Relaxed structures from a DFT study of the Zn vacancy at the threading screw (c-type) dislocation in ZnO (P63mc)

They can include metastable forms and reference structures, such as a clean host or a free molecule. Learned potentials proposed many of the starting structures, and made any amorphous part.

The defect in the dipole's cell (O336Zn335), relaxed in r2SCAN:
671
Lattice="17.7143 -19.567 2.6031 20.9673 19.567 -2.603 0 0 10.4225" pbc="T T T"
O 27.641 12.131 -1.465
O 24.427 12.143 -1.264
O 17.998 12.162 -1.34
O 16.342 14.987 -1.287
O 21.204 12.148 -1.218
O 19.558 14.982 -1.067
Zn 14.752 10.246 -1.035
O 22.801 14.963 -1.045
Zn 27.695 10.246 -0.897
Zn 26.08 7.447 -0.781
Zn 16.393 7.486 -0.835
Zn 17.982 10.278 -0.757
Zn 16.333 13.061 -0.8
O 21.156 17.768 -0.752
Zn 19.601 7.464 -0.655
Zn 24.456 10.254 -0.696
Zn 26.078 13.045 -0.674
Zn 24.478 4.649 -0.568
Zn 17.991 4.658 -0.575
Zn 22.846 7.455 -0.64
Zn 21.215 10.259 -0.646
Zn 19.58 13.064 -0.582
Zn 22.827 13.051 -0.551
Zn 21.223 4.675 -0.489
Zn 17.909 15.837 -0.413
Zn 21.182 15.837 -0.329
O 35.585 1.841 -0.165
Zn 19.625 1.884 -0.248
O 5.113 4.644 -0.075
Zn 5.092 0.883 0.14
O 8.295 4.76 0.113
Zn 14.61 -0.898 0.195
Zn 8.3 0.839 0.222
Zn 1.846 0.892 0.163
Zn 37.272 0.882 0.244
O 9.762 2.111 0.201
O 32.275 1.771 0.309
O 34.035 4.63 0.299
Zn 34.012 0.809 0.439
O 9.993 7.444 0.436
Zn 16.371 -3.669 0.523
Zn 6.717 3.658 0.534
O 11.456 -4.641 0.639
O 11.646 4.632 0.625
O 11.608 10.241 0.579
O 30.971 -4.679 0.705
O 30.824 4.636 0.708
Zn 11.539 1.535 0.779
O 13.219 7.455 0.806
Zn 29.162 -3.905 0.905
Zn 13.143 -3.592 0.875
Zn 8.279 6.571 0.877
O 29.246 7.446 0.921
O 14.811 10.283 0.947
Zn 27.609 -6.684 0.96
Zn 32.489 3.628 1.036
Zn 9.825 3.911 0.951
O 8.271 -4.61 1.118
O 29.292 1.752 1.07
O 13.447 1.981 1.102
O 27.638 4.622 1.144
O 16.428 7.477 1.145
O 27.63 10.245 1.083
O 9.948 -1.713 1.227
O 14.841 4.688 1.153
Zn 11.541 6.514 1.237
O 26.031 7.443 1.198
O 18.008 10.315 1.223
O 16.378 13.167 1.181
Zn 11.571 -6.494 1.264
Zn 30.839 -6.547 1.342
O 19.61 7.459 1.326
O 22.826 7.451 1.342
O 21.211 10.284 1.333
O 24.423 10.278 1.284
O 26.025 13.091 1.309
Zn 9.952 -9.319 1.403
O 5.075 -4.61 1.442
O 18.001 4.615 1.407
O 24.449 4.616 1.415
Zn 30.914 6.489 1.365
Zn 13.146 9.327 1.409
O 19.592 13.121 1.396
O 22.806 13.095 1.428
Zn 9.97 -3.692 1.533
Zn 30.941 0.795 1.539
O 21.22 4.628 1.493
Zn 8.346 -6.51 1.638
O 6.686 -1.813 1.616
O 32.431 -1.806 1.58
O 26.119 1.788 1.562
Zn 29.319 3.673 1.558
Zn 29.302 9.311 1.552
Zn 14.735 12.141 1.59
O 17.936 15.94 1.562
O 21.171 15.901 1.65
O 16.371 1.763 1.668
O 19.613 1.805 1.737
O 22.865 1.811 1.723
Zn 13.155 3.818 1.672
Zn 27.692 6.508 1.706
Zn 14.762 6.579 1.673
Zn 16.366 9.353 1.735
Zn 32.33 -3.821 1.845
O 3.453 -1.808 1.794
O 35.592 -1.773 1.847
Zn 26.057 9.31 1.815
Zn 27.657 12.082 1.773
Zn 17.977 6.521 1.918
Zn 24.456 6.515 1.943
Zn 19.58 9.34 1.918
Zn 22.824 9.328 1.945
Zn 17.936 12.171 1.89
Zn 16.231 15 1.932
Zn 6.744 -3.746 2.035
O 21.242 -0.982 2.048
Zn 16.348 3.716 2.004
Zn 26.101 3.715 2.002
Zn 21.213 6.532 2.013
Zn 21.186 12.134 2.011
Zn 24.435 12.126 1.966
O 17.952 -1 2.081
O 24.539 -0.976 2.067
O 27.898 -1.003 2.103
O 1.847 0.972 2.146
O 5.114 0.976 2.13
Zn 3.479 -3.737 2.22
O 14.579 -1.06 2.232
O 31.301 -1.078 2.249
Zn 27.779 0.943 2.171
O 8.346 1.007 2.226
O 37.262 0.976 2.227
Zn 19.597 3.731 2.174
Zn 22.846 3.733 2.169
Zn 19.527 14.94 2.158
Zn 22.794 14.917 2.183
O 22.888 -3.747 2.34
Zn 8.243 -0.93 2.306
Zn 11.049 -0.642 2.291
Zn 14.655 0.946 2.293
O 19.614 -3.757 2.351
O 26.178 -3.723 2.418
Zn 24.516 0.963 2.413
O 33.989 0.994 2.434
O 19.571 -14.922 2.488
O 21.233 -6.521 2.542
O 16.346 -3.761 2.504
Zn 5.093 -0.965 2.484
Zn 17.988 0.94 2.45
Zn 21.245 0.948 2.46
O 6.744 3.749 2.525
Zn 21.13 17.696 2.471
O 16.305 -14.931 2.602
O 21.21 -12.117 2.626
O 17.985 -6.531 2.614
O 24.498 -6.512 2.621
Zn 1.837 -0.959 2.555
Zn 37.248 -0.964 2.601
O 17.961 -12.135 2.668
O 24.425 -12.083 2.741
O 19.598 -9.323 2.651
O 22.837 -9.295 2.673
Zn 34 -0.965 2.662
O 11.544 1.117 2.728
O 16.36 -9.342 2.779
O 14.738 -6.575 2.832
Zn 19.61 -1.831 2.779
Zn 22.892 -1.821 2.766
Zn 26.202 -1.793 2.81
O 14.718 -12.125 2.862
O 26.086 -9.332 2.866
O 27.717 -6.554 2.929
O 13.09 -3.803 2.865
O 29.381 -3.786 2.864
Zn 16.319 -1.813 2.854
Zn 29.491 -1.829 2.943
Zn 3.483 1.821 2.857
Zn 6.707 1.819 2.948
O 9.948 3.844 2.903
O 8.35 6.563 2.853
Zn 21.197 -15.894 3.038
O 13.109 -9.321 3.045
Zn 21.26 -4.609 3.033
O 32.461 3.765 3.014
O 10.001 9.316 3.028
Zn 17.964 -15.89 3.078
Zn 18.011 -4.619 3.115
Zn 24.528 -4.582 3.062
Zn 35.673 1.81 3.059
Zn 5.098 4.634 3.145
Zn 19.6 -13.082 3.218
O 11.482 -12.123 3.164
Zn 19.628 -7.432 3.226
Zn 22.853 -7.401 3.234
O 11.496 -6.508 3.246
O 11.604 6.489 3.22
Zn 14.738 -15.921 3.275
Zn 16.372 -13.09 3.335
Zn 22.811 -13.084 3.256
Zn 18.008 -10.271 3.323
Zn 21.223 -10.249 3.274
O 30.936 -6.49 3.325
Zn 14.796 -4.672 3.328
Zn 9.816 1.914 3.252
O 30.855 6.498 3.349
Zn 24.411 -10.227 3.393
O 9.888 -9.313 3.383
Zn 16.413 -7.457 3.363
Zn 26.033 -7.442 3.433
Zn 27.662 -4.623 3.35
Zn 13.202 -1.938 3.423
Zn 8.252 4.68 3.417
O 13.213 9.289 3.387
Zn 14.779 -10.259 3.516
O 9.76 -3.841 3.504
O 30.766 1.072 3.506
Zn 32.517 1.859 3.501
O 29.191 3.753 3.542
Zn 34.141 4.654 3.484
O 29.247 9.309 3.535
Zn 13.151 -13.081 3.592
O 8.246 -6.55 3.62
O 13.149 3.584 3.642
O 14.795 6.457 3.648
O 14.825 12.114 3.565
Zn 27.645 -10.249 3.654
Zn 13.177 -7.447 3.666
O 27.625 6.515 3.687
Zn 9.929 7.449 3.653
O 16.412 9.294 3.711
Zn 11.558 -10.264 3.821
Zn 29.259 -7.449 3.763
Zn 11.548 -4.618 3.835
O 32.443 -3.508 3.793
O 26.022 9.315 3.795
Zn 11.544 10.268 3.813
O 27.623 12.11 3.753
Zn 11.479 4.634 3.878
Zn 30.916 4.614 3.931
O 18.005 6.469 3.896
O 24.426 6.478 3.924
O 19.605 9.312 3.898
O 22.819 9.314 3.926
O 17.992 12.148 3.869
O 24.423 12.147 3.947
O 16.368 14.995 3.913
Zn 9.952 -7.454 4.033
Zn 30.808 -4.644 3.958
O 6.66 -3.655 4.026
O 11.342 -1.398 3.991
O 16.383 3.643 3.982
O 26.039 3.641 3.988
O 21.214 6.492 3.991
O 21.204 12.141 3.992
O 22.822 3.677 4.147
Zn 13.125 7.437 4.053
Zn 29.305 7.437 4.14
O 19.573 14.969 4.141
O 3.434 -3.676 4.201
O 27.625 0.775 4.172
Zn 29.202 1.917 4.214
O 19.603 3.675 4.151
Zn 14.747 10.248 4.178
O 22.807 14.963 4.166
O 8.156 -0.805 4.288
O 14.639 0.832 4.295
Zn 14.701 4.608 4.345
Zn 27.684 10.226 4.323
Zn 8.263 -4.764 4.398
Zn 9.545 -2.145 4.377
O 17.962 0.885 4.428
O 21.22 0.892 4.438
O 24.459 0.884 4.39
Zn 12.811 1.722 4.35
Zn 27.669 4.679 4.38
Zn 16.353 7.436 4.371
Zn 26.059 7.454 4.432
Zn 17.965 10.261 4.448
Zn 16.333 13.077 4.395
O 1.79 -0.9 4.537
O 5.022 -0.889 4.465
Zn 24.446 10.258 4.515
Zn 26.073 13.052 4.539
O 21.164 17.766 4.456
O 33.812 -0.885 4.604
O 37.189 -0.902 4.583
Zn 17.953 4.638 4.638
Zn 24.466 4.638 4.641
Zn 22.834 7.449 4.572
Zn 19.585 7.45 4.552
Zn 21.206 10.251 4.564
Zn 19.575 13.052 4.626
Zn 5.079 -4.654 4.666
O 22.924 -1.87 4.748
Zn 21.213 4.656 4.719
Zn 22.822 13.051 4.661
O 16.376 -1.88 4.843
O 19.637 -1.874 4.762
O 26.283 -1.862 4.805
Zn 31.95 -1.771 4.77
Zn 16.271 1.848 4.799
Zn 26.122 1.839 4.829
O 3.486 1.863 4.84
Zn 17.931 15.829 4.792
Zn 6.65 -1.878 4.935
O 6.787 1.852 4.934
Zn 22.854 1.866 4.946
Zn 21.189 15.835 4.881
O 21.208 -15.824 5.019
O 21.275 -4.637 5.017
Zn 3.427 -1.881 5.03
Zn 35.512 -1.861 5.043
O 29.833 -1.835 4.951
O 35.613 1.847 5.048
Zn 19.589 1.867 4.953
O 17.959 -15.822 5.06
O 18 -4.646 5.097
O 24.574 -4.622 5.062
O 5.138 4.636 5.128
O 19.603 -13.037 5.199
O 22.839 -13.029 5.237
O 19.627 -7.434 5.208
O 22.887 -7.412 5.218
Zn 24.588 -0.91 5.231
Zn 28.007 -0.925 5.218
O 10.109 1.874 5.182
O 14.718 -15.83 5.254
O 16.354 -13.039 5.316
O 18 -10.254 5.303
O 21.238 -10.227 5.256
O 16.399 -7.481 5.342
O 14.807 -4.767 5.31
O 27.858 -4.604 5.331
Zn 18.017 -0.899 5.296
Zn 21.283 -0.908 5.266
O 24.471 -10.215 5.37
O 26.133 -7.427 5.407
O 13.333 -2.119 5.398
Zn 14.804 -0.856 5.412
Zn 1.858 0.894 5.374
Zn 5.123 0.885 5.356
Zn 8.465 0.879 5.429
O 8.396 4.644 5.387
Zn 17.948 -17.743 5.503
O 14.741 -10.235 5.497
Zn 37.286 0.881 5.454
O 32.532 2.05 5.491
O 34.111 4.734 5.47
O 13.12 -13.02 5.569
Zn 19.648 -3.678 5.581
Zn 22.913 -3.676 5.564
O 10.004 7.435 5.633
Zn 19.595 -14.937 5.718
O 13.11 -7.452 5.651
O 29.367 -7.454 5.736
Zn 16.396 -3.669 5.715
Zn 26.166 -3.638 5.704
Zn 34.048 0.815 5.663
Zn 16.374 -14.939 5.835
O 11.501 -10.256 5.804
Zn 18.022 -6.476 5.839
Zn 21.25 -6.463 5.773
O 11.45 -4.637 5.835
Zn 6.733 3.657 5.763
O 11.603 10.241 5.79
Zn 18.002 -12.129 5.9
Zn 21.213 -12.104 5.856
Zn 19.621 -9.288 5.881
Zn 22.833 -9.259 5.908
Zn 24.484 -6.436 5.86
O 31.056 -4.648 5.921
O 11.631 4.631 5.851
O 30.814 4.633 5.937
Zn 24.406 -12.083 5.983
Zn 16.415 -9.328 6.012
O 9.88 -7.457 6.018
Zn 29.391 -3.535 6.026
Zn 11.554 -1.543 5.982
O 13.204 7.438 6.029
Zn 14.788 -12.112 6.083
Zn 26.058 -9.277 6.09
Zn 14.828 -6.573 6.081
Zn 27.705 -6.433 6.098
Zn 13.278 -3.918 6.148
Zn 9.951 3.582 6.095
Zn 8.329 6.491 6.07
O 29.237 7.471 6.124
Zn 30.882 1.605 6.215
O 29.029 1.944 6.225
O 14.81 10.265 6.157
Zn 13.172 -9.321 6.273
O 9.64 -1.99 6.32
Zn 32.604 3.863 6.308
O 14.814 4.61 6.318
O 16.409 7.448 6.348
O 27.644 10.29 6.303
Zn 11.562 -12.131 6.398
Zn 11.56 -6.518 6.447
O 8.249 -4.69 6.375
O 13.141 1.706 6.423
O 27.583 4.697 6.362
O 26.016 7.483 6.411
O 18.009 10.286 6.428
O 16.407 13.109 6.379
Zn 11.525 6.489 6.472
O 19.609 7.456 6.533
O 21.216 10.28 6.544
O 24.424 10.294 6.494
O 26.043 13.11 6.519
Zn 9.954 -9.331 6.611
Zn 30.859 -6.483 6.584
O 5.074 -4.602 6.648
O 17.996 4.621 6.622
O 24.437 4.626 6.623
Zn 30.904 6.519 6.558
O 22.824 7.457 6.552
Zn 13.14 9.317 6.613
O 19.606 13.103 6.606
O 22.819 13.099 6.64
Zn 13.121 3.685 6.735
O 21.217 4.634 6.7
O 32.374 -1.674 6.783
O 16.394 1.807 6.797
O 26.089 1.781 6.814
Zn 14.745 6.508 6.845
Zn 29.308 9.335 6.765
Zn 14.743 12.124 6.788
O 17.985 15.916 6.774
Zn 8.335 -6.583 6.886
Zn 9.943 -3.825 6.887
O 6.713 -1.77 6.91
O 19.613 1.813 6.937
O 22.849 1.818 6.928
Zn 29.236 3.806 6.861
Zn 27.675 6.572 6.934
Zn 16.36 9.325 6.936
O 21.201 15.897 6.86
Zn 32.405 -3.667 7.003
O 3.459 -1.803 7.014
O 35.623 -1.786 7.029
Zn 26.067 9.35 7.03
Zn 17.973 6.527 7.125
Zn 19.588 9.333 7.128
Zn 17.961 12.133 7.1
Zn 16.323 14.914 7.146
Zn 6.743 -3.725 7.237
O 27.919 -1.097 7.236
O 24.541 -0.99 7.215
Zn 16.343 3.738 7.224
Zn 26.08 3.714 7.211
Zn 21.213 6.534 7.22
Zn 24.455 6.524 7.153
Zn 22.833 9.332 7.156
Zn 21.205 12.129 7.222
Zn 24.455 12.142 7.177
O 17.987 -0.989 7.286
O 21.261 -0.982 7.251
O 5.138 0.986 7.342
Zn 3.482 -3.734 7.436
O 14.756 -1.02 7.414
Zn 27.744 0.879 7.387
O 1.857 0.974 7.358
O 37.272 0.975 7.44
Zn 19.596 3.735 7.376
Zn 22.839 3.736 7.376
Zn 19.571 14.917 7.372
Zn 22.826 14.921 7.395
O 17.923 -17.703 7.487
O 22.91 -3.757 7.547
Zn 8.441 -0.966 7.526
Zn 12.037 0.642 7.49
Zn 14.845 0.919 7.497
O 8.506 1.04 7.467
O 19.635 -3.754 7.564
Zn 24.478 0.94 7.613
Zn 17.993 0.952 7.643
O 19.586 -14.922 7.7
O 16.368 -3.76 7.708
O 26.185 -3.758 7.682
Zn 5.103 -0.954 7.708
Zn 21.237 0.947 7.666
O 34.005 0.97 7.666
O 6.752 3.742 7.743
Zn 21.181 17.692 7.686
O 16.329 -14.921 7.817
O 21.223 -12.124 7.837
O 17.998 -6.533 7.821
O 21.245 -6.527 7.753
O 24.496 -6.52 7.838
Zn 1.84 -0.957 7.768
Zn 34.046 -0.998 7.83
Zn 37.261 -0.965 7.808
Zn 31.248 -0.595 7.809
O 17.975 -12.131 7.88
O 19.608 -9.325 7.862
O 22.849 -9.313 7.887
O 11.555 -1.124 7.925
O 24.462 -12.129 7.958
O 16.375 -9.329 7.991
O 29.425 -3.832 7.983
Zn 19.637 -1.827 7.991
Zn 22.908 -1.826 7.968
Zn 26.166 -1.801 8.013
O 8.356 6.552 8.046
O 14.75 -12.086 8.064
O 26.089 -9.345 8.064
O 14.759 -6.564 8.059
O 27.724 -6.57 8.061
O 13.154 -3.852 8.102
Zn 16.403 -1.828 8.125
O 30.849 1.233 8.123
Zn 3.5 1.823 8.062
Zn 6.778 1.797 8.1
O 10.004 3.784 8.085
Zn 21.213 -15.893 8.248
Zn 21.278 -4.613 8.248
O 9.986 9.282 8.238
Zn 17.978 -15.89 8.292
O 13.114 -9.31 8.255
Zn 18.035 -4.623 8.318
Zn 24.526 -4.601 8.33
Zn 35.687 1.811 8.268
O 32.494 3.783 8.276
Zn 19.61 -13.083 8.432
O 11.488 -12.106 8.383
Zn 19.639 -7.435 8.438
O 11.497 -6.49 8.432
Zn 13.285 -1.92 8.441
Zn 5.104 4.615 8.366
Zn 14.752 -15.907 8.468
Zn 16.383 -13.08 8.546
Zn 22.824 -13.093 8.468
Zn 18.018 -10.269 8.539
Zn 21.23 -10.256 8.488
Zn 22.86 -7.419 8.455
O 11.604 6.489 8.454
O 30.849 6.497 8.539
Zn 24.431 -10.258 8.592
O 9.89 -9.285 8.594
Zn 16.434 -7.453 8.588
Zn 26.061 -7.446 8.618
O 30.93 -6.505 8.564
Zn 14.859 -4.674 8.612
Zn 27.724 -4.655 8.596
Zn 29.134 -1.996 8.604
Zn 9.887 1.922 8.645
Zn 8.306 4.658 8.554
O 13.229 9.282 8.593
Zn 14.792 -10.231 8.732
O 13.325 3.825 8.707
Zn 34.184 4.671 8.748
O 29.25 9.307 8.745
Zn 13.191 -13.006 8.812
Zn 32.581 1.887 8.75
O 29.24 3.639 8.827
O 14.85 6.536 8.826
O 14.832 12.112 8.769
Zn 27.645 -10.262 8.858
Zn 13.179 -7.435 8.867
O 8.3 -6.454 8.863
O 9.947 -3.586 8.858
O 27.646 6.486 8.912
Zn 9.921 7.42 8.874
O 16.431 9.327 8.915
Zn 11.558 -10.242 9.035
Zn 29.235 -7.441 8.976
O 32.548 -3.632 8.983
Zn 11.544 4.605 9.048
O 26.036 9.313 9.008
Zn 11.542 10.198 9.023
Zn 11.624 -4.632 9.087
Zn 30.84 -4.629 9.133
O 18.022 6.485 9.108
O 24.437 6.487 9.133
O 19.613 9.323 9.11
O 22.825 9.319 9.136
O 6.702 -3.647 9.216
O 11.738 1.371 9.202
O 16.418 3.645 9.214
O 26.046 3.658 9.191
Zn 30.919 4.629 9.154
O 21.223 6.505 9.2
Zn 13.145 7.432 9.245
Zn 9.971 -7.431 9.265
O 3.468 -3.674 9.416
O 27.689 0.792 9.387
O 19.625 3.683 9.357
O 22.828 3.702 9.355
Zn 29.314 7.439 9.364
O 30.655 -1.144 9.492
O 8.458 -0.849 9.528
O 14.914 0.788 9.479
Zn 29.435 1.745 9.5
Zn 6.734 -7.424 9.582
Zn 8.395 -4.604 9.566
Zn 10.307 -1.727 9.575
O 18.036 0.875 9.625
O 21.234 0.898 9.647
O 24.44 0.924 9.591
Zn 13.533 2.131 9.579
Zn 27.709 4.633 9.592
Zn 14.821 4.751 9.598
O 5.117 -0.898 9.688
O 1.839 -0.904 9.751
O 33.974 -0.92 9.814
O 37.25 -0.901 9.792
Zn 5.131 -4.633 9.879
O 22.8 -1.876 9.948
Zn 32.282 -1.956 10.002
Zn 6.823 -1.855 10.039
O 19.569 -1.879 9.974
O 25.929 -1.802 9.963
O 3.467 1.864 10.046
Zn 26.132 1.85 9.989
O 16.283 -1.869 10.111
O 6.721 1.866 10.091
Zn 16.424 1.866 10.116
O 21.209 -15.823 10.228
O 21.25 -4.64 10.23
Zn 3.494 -1.874 10.232
Zn 22.846 1.902 10.16
O 17.96 -15.822 10.273
O 17.965 -4.643 10.303
O 24.55 -4.622 10.305
O 28.415 -2.541 10.276
Zn 35.622 -1.895 10.282
O 22.824 -13.052 10.447
O 19.593 -13.034 10.411
O 19.606 -7.432 10.42
O 22.865 -7.419 10.434
O 12.956 -1.891 10.372
O 14.714 -15.83 10.455
O 16.347 -13.037 10.528
O 17.979 -10.24 10.518
O 21.222 -10.232 10.468
O 27.665 -4.975 10.544
Zn 17.953 -0.898 10.517
Zn 21.195 -0.897 10.485
Zn 27.606 -0.856 10.531
Zn 24.373 -0.841 10.499
O 24.43 -10.265 10.568
O 26.043 -7.554 10.594
O 16.356 -7.441 10.566
O 14.696 -4.653 10.584
Zn 17.958 -17.742 10.715
O 14.733 -10.229 10.712
O 13.123 -13.02 10.791
O 13.092 -7.444 10.849
Zn 19.624 -3.683 10.79
Zn 22.898 -3.674 10.775
Zn 26.248 -3.594 10.811
Zn 19.597 -14.935 10.929
Zn 16.374 -14.939 11.041
O 11.497 -10.252 11.015
O 29.349 -7.53 10.956
Zn 21.235 -6.465 10.984
Zn 17.995 -12.119 11.11
Zn 21.21 -12.109 11.067
Zn 19.61 -9.286 11.094
Zn 22.824 -9.268 11.113
Zn 18.004 -6.47 11.057
Zn 24.482 -6.442 11.053
Zn 24.4 -12.127 11.183
Zn 16.397 -9.297 11.224
O 9.888 -7.442 11.243
Zn 14.791 -12.101 11.306
Zn 26.013 -9.371 11.307
Zn 14.771 -6.494 11.278
Zn 13.165 -9.305 11.486
Zn 11.554 -12.127 11.606
O 17.911 -17.704 12.699
